According to HSE06 with spin–orbit coupling, electrons in LiSr3TaO6 (R-3c) has a Seebeck coefficient (1e+18 cm⁻³ doping, 300 K) of -626 μV K⁻¹, a Seebeck coefficient (1e+19 cm⁻³ doping, 300 K) of -428 μV K⁻¹, a Seebeck coefficient (1e+20 cm⁻³ doping, 300 K) of -238 μV K⁻¹ and a Seebeck coefficient (1e+21 cm⁻³ doping, 300 K) of -85 μV K⁻¹.